Computed values

SG4 predicts that BaTl2MoWO8 in R3m, no. 160 has a calculated band gap of 3.7 eV. GW (G₀W₀@PBEsol) predicts that a sheet of Zr4S7Se in Cm (1 layer) has a calculated band gap of 2.2 eV. GGA-PBEsol gives a (10-10) film of Y3PdAl3Si2 (about 12 Å thick (on the ordered crystal's own axes), with Lu for the outermost Y) a calculated band gap of 0.0 eV. HSE06 hybrid DFT gives CaSe (calcium selenide) in P63/mmc, no. 194 a calculated band gap of 2.6 eV. Measurements on CaSe (phase not stated) find a band gap of 3.85 eV (2 K, indirect, X-Γ). HISS+SOC predicts that the SrMg2O3 (100) surface in Immm, no. 71 (8.3 Å film) has a calculated band gap of 3.8 eV. HSE06 hybrid DFT gives ScHfN in P3m1, no. 156 a calculated band gap of 0.0 eV. r2SCAN meta-GGA gives Al2MoO6 in P42/mnm, no. 136 a calculated band gap of 1.2 eV. HSE03 predicts that ScAgZn4 in P63mc, no. 186 has a calculated band gap of 0.0 eV. r2SCAN meta-GGA predicts that LaZrAs in P4/nmm, no. 129 has a calculated band gap of 0.0 eV. HSE06 hybrid DFT predicts that CsCdTlCl6 in P312, no. 149 has a calculated band gap of 3.8 eV. HSEsol predicts that the (010) surface of CaYAgS3 in P21/m (7.8 Å film) has a calculated band gap of 2.7 eV. HSE06 hybrid DFT gives the YNiAl2 (100) surface in Cmmm, no. 65 (8.3 Å film) a calculated band gap of 0.0 eV. HSE06 hybrid DFT gives CaZn2O3 in Immm, no. 71 a calculated band gap of 2.9 eV. OFR2 predicts that Ga2AlAs2P in F222 has a calculated band gap of 0.0 eV. HSE06 hybrid DFT predicts that Au3CuIn in Pmmn, no. 59 has a calculated band gap of 0.0 eV. DFT-LDA gives the Sc2NiAs (010) surface in Amm2, no. 38 (9.1 Å film) a calculated band gap of 0.0 eV.